Calculated properties

compound; symmetry; case; theory; remark; result
ferroelectric Pca2_1 HfO₂(111) film sandwiched between Ru(0001) electrodes under short-circuit conditions; -; 6 cation planes thick, hcp Ru strained to fit the film, abrupt single-domain model, polarization counted from cubic fluorite, with 1 O removed for each outermost cation at its top interface, polarized away from the top interface; PBEsol with a finer k-mesh on r2SCAN+rVV10 geometries; the same calculation in HSE06 missed its lab check; "n-type Schottky barrier with polarisation pointing away from the interface 1.63 eV; electron Schottky barrier height with polarization pointing toward the interface 1.99 eV; Φ_p (P pointing away from the interface) 2.75 eV; hole Schottky barrier height with polarization pointing toward the interface 2.38 eV"
ZrHfO₄; Pc; Si-W pair (Si_Hf–W_Hf), polar orthorhombic phase, Hf and Zr in alternate (001) planes, charge +1, spin 1/2, about C1 symmetry, nucleus: W with 7 O at 1.87 to 2.36 Å, part of the defect and with the most spin; r2SCAN on HSE06 geometries; "transition-metal guests' couplings missed their lab check; the orbital term is left out, and may be large; the isotropic part lacks core polarization; in a test radical the isotropic part was over 25% off the all-electron value"; ¹⁸³W anisotropic HFCC (A∥ − A_iso)/2 -30.9 MHz
SiH₂Cl₂* → SiHCl₂* + H* over Ni-terminated δ-phase Ni₂Si(100) (setting b < a < c) carrying 22.9 Ni atoms nm⁻²; -; simulation cell of 1.05 nm² in the surface plane; r2SCAN+rVV10//rev-vdW-DF2; "the same calculation in rev-vdW-DF2 missed its lab check on clean surfaces' barriers; may include the slab's own magnetism; the saddle is mainly another motion than the bond's breaking; it binds differently on the clean surface"; coverage-induced shift of the transition-state energy from its clean-surface value, both relative to the gas phase 1.02 eV
polar orthorhombic (Pca21) Hf0.25Zr0.75O2 with Si on 6.25% of the cation sites; -; stress-free, one quasi-random Zr23Hf7Si2O64 cell; r2SCAN+rVV10; a more distorted form of the stress-free polar phase is lower; "mean static relative permittivity at constant strain 27.5; clamped static relative permittivity along a (long axis) 20.0; static relative permittivity ε_r along the b axis at constant strain 29.6; ε_33^S (static, polar axis c) 32.8"
cubic BN; -; Be-Be pair (Be_B–Be_B), charge -1, spin 1/2, about C2v symmetry, nucleus: Be with 4 N at 1.63 to 1.69 Å, part of the defect, 1.69 Å from the atom with the most spin, mean of 2 alike; HSE06; -; N_p↑ − N_p↓ in the atom's PAW sphere 0.021 electrons
hexagonal GaN; -; Cd-Fe pair (Cd_Ga–Fe_Ga), q = -1, S = 5/2, approximate Cs symmetry; DD-PBE0 on HSE06 geometries; -; "total net spin on cadmium atoms 0.01 electrons; total net spin on iron atoms 4.05 electrons; total net spin on gallium atoms 0.12 electrons; total net spin on nitrogen atoms 0.82 electrons"
reaction MoCl4(g) + 6 Si2Cl6(g) → MoSi2(s) + 10 SiCl4(g); -; -; optB88-vdW//rev-vdW-DF2; this method missed its lab check, putting depositions too far uphill; "reaction energy without zero-point or thermal corrections -3.68 eV; free energy change of the reaction at 200 °C, 1 bar of each gas -5.01 eV; free energy change of the reaction at 300 °C, 1 bar of each gas -5.24 eV; free energy change of the reaction at 400 °C, 1 bar of each gas -5.46 eV"
α-Al₂O₃; -; Ta interstitial, charge -1, spin 1, about C1 symmetry, nucleus: O with 4 Al at 1.82 to 2.14 Å, 3.23 Å from the atom with the most spin; PBEsol on HSE06 geometries; "this charge is never the stable one; the ground state is unsure"; "isotropic part of the ¹⁷O hyperfine tensor -22.4 MHz; anisotropic ¹⁷O hyperfine coupling constant b (A∥ = a + 2b) -2.37 MHz; ¹⁷O C_Q 2.29 MHz; ∫(ρ↑ − ρ↓) dV over the atom's Voronoi cell 0.052 electrons"
InSb (F-43m) with Se replacing 6.25% of the Sb atoms (9.0×10²⁰ cm⁻³); -; neutral dopant repeated periodically, cell clamped at the dopant-free r2SCAN+rVV10 lattice, SO coupling ignored; TASK on r2SCAN geometries; "not checked against measurements; the sampled k-points may miss some valleys"; Fermi level referenced to the CBM in the charged, jellium-compensated undoped cell with as many conduction electrons 1.116 eV
Ni(CH3CH(CH3)NCHCHNC(CH3)CH3) adsorbed on Al-terminated Ni2Al3(10-11); -; -; rev-vdW-DF2; this method missed its lab check; formation energy taking Ni(s), CH₄(g), NH₃(g) and H₂(g) as the reference states 5.19 eV
diamond cubic Si; Fd-3m; Zn on Si's site next to interstitial Co, in its lowest form at each charge; r2SCAN; the spin is unsure; "relaxation volume (charge state +1, electron reservoir at the VBM) 3.0 Å^3; defect relaxation volume in charge state +1 at E_F = E_CBM 0.2 Å^3; dΔE_f/dε for (001) in-plane biaxial strain (positive in tension), q = +1, ε_F = 0 at the VBM -23 meV/%; lowest slope of formation energy vs. tensile strain among defect orientations, uniaxial stress along [110], charge +1, Fermi level at the valence band maximum -50 meV/%; max. dE_f/dε over orientations (uniaxial stress ∥ [110], tensile ε > 0, q = +1, E_F = E_VBM) 28 meV/%"
elementary step N₂H₄* → NH₂NH* + H* on CO-covered Mo(110) with 12.5 preadsorbed CO per nm²; -; simulation cell of 1.12 nm² in the surface plane; harmonic transition-state theory on RPBE//rev-vdW-DF2; any barrier to entering the layer is left out; log10 γ (reaction probability per gas-phase collision with the surface, no blocking by the layer, 300 °C) -18.2
one Zr atom on a free-standing octahedral (1T) SnS₂ monolayer missing one S atom from the upper face and a nearest S atom from the lower face; -; -; HSE06+rVV10 on r2SCAN+rVV10 geometries; the same calculation in r2SCAN+rVV10 missed its lab check; "penetration transition-state energy vs. free atom -5.93 eV; energy at the top of the pass-through path measured from the adatom state on the pristine monolayer 0.23 eV"
cubic GaP; F4̄3m; Li in an interstitial site at the P core of the perfect 60° dislocation, Burgers vector 1/2⟨110⟩, line along ⟨110⟩, glide plane (111), core structure: glide set, with a 5/7 ring and a single period, one defect per 15.4 Å of line; HSE06 on r2SCAN geometries; "the same calculation in r2SCAN missed its lab check in Si; includes the potential of a charged line, which depends on the cell"; segregation energy to the dislocation for charge state +1, sign chosen so that positive means attraction 0.79 eV
orthorhombic Ag₂Ca; Imma; -; r2SCAN; not checked against measurements; "S_F, summed over both spins 20.1 Å⁻²; average carrier speed at the Fermi level 8.61 ×10⁵ m/s; DOS at E_F 0.345 states/(eV atom)"
OH on S's site in free-standing monolayer MoSSe (Janus 2H); -; -; dielectric-dependent range-separated hybrid r2SCAN; a charge is only barely stable; "preferred charge state when the Fermi level lies at the middle of the band gap 1 e; upper end of the range of stable charges 1 e; smallest stable q (signed) -1 e"
a single Nb adatom on Ta(100); -; -; r2SCAN+rVV10; -; "d_TS(ad–Ta), shortest, lowest-barrier hop 2.38 Å; height above the topmost atom of the clean surface at the saddle point of the lowest-barrier hop 1.21 Å; net Bader charge at the saddle point of the lowest-energy hopping path -0.13 e; adatom spin moment magnitude (Hirshfeld) at the lowest-barrier hopping saddle point 0.00 Bohr magnetons"
Hf-doped anatase TiO₂ (I41/amd) with 3.12% of the Ti sites substituted (9.1×10²⁰ cm⁻³); -; without spin-orbit coupling, periodic arrangement of neutral dopant atoms, undoped bulk r2SCAN cell dimensions; TASK on r2SCAN geometries; not checked against measurements; impurity scattering potential for electrons (rms matrix element times cell volume) at q = 0.66 Å⁻¹ and 0.12 eV from the conduction band edge 40 eV Å³
slab model of the orthorhombic Pca21 ZrO₂ (100) surface (free-standing, 6 cation layers); -; Lu-doped in the second cation plane, 2 Zr replaced and 1 O removed per 1×2 cell of 51 Å², no adsorbates, polar axis c; r2SCAN on r2SCAN+rVV10 geometries; "the same calculation in r2SCAN+rVV10 missed its lab check; the doped film is only metastable; the doped film is only metastable with the dopants in the middle; includes a rearrangement of a face with the dopants in the middle"; energy change on moving Lu from the film's middle to the site, negative if favorable -0.077 eV per Lu
MgO; Fm-3m; Sc migration by the vacancy mechanism, path: the lowest for long-range travel, on Mg's site, paired with a vacancy of Mg, charge -1; r2SCAN; not checked against measurements; "minimum eigenvalue of ΔP_ij = P_ij(saddle) − ⟨P_ij(ground state)⟩, averaged over orientations, P being the elastic dipole tensor (positive for expansion) -4.6 eV; intermediate principal value of the saddle-point elastic dipole tensor relative to the orientation-averaged ground state (positive = expansive) -2.3 eV; largest principal value of the saddle-point elastic dipole tensor relative to the orientationally averaged ground-state dipole tensor (positive for lattice expansion) 19.2 eV"
the gas-phase ion-pair formation e⁻ + Mn(CO)4 → Mn(CO)3⁻ + CO⁺ + e⁻; -; -; CCSD(T)//ωB97X-D3(BJ); "not checked against measurements; some of this molecule's thresholds have a large triples correction; a ground state's spin is unsure"; E_th (thermochemical, 0 K) 14.14 eV
a single Co adatom on bare TaC(100); -; -; rev-vdW-DF2; "the same calculation in r2SCAN+rVV10 missed its lab check on metal adatoms; functionals disagree on its spin"; E_ads (vs. isolated atom, negative = bound) -3.536 eV
extra Au atom in organosilicate glass (SiCOH), CH₂ bridge fraction 25%; -; in charge state 0, mean value across supercells; PBEsol on r2SCAN geometries; "not checked against measurements; the glass is a bond-switching model"; diffusion barrier for 10 Å of travel starting at the global-minimum site 0.50 eV
wurtzite AlN with 8.33% Zn and 8.33% Ti on the cation sublattice; -; (0001)-oriented film at 0% biaxial strain, single Al₄₀Zn₄Ti₄N₄₈ special quasirandom structure, lowest unconstrained polarization-switching path found for 48 formula units; PBEsol; not checked against measurements; energy barrier to polarisation reversal, ΔE_b 79.2 meV per formula unit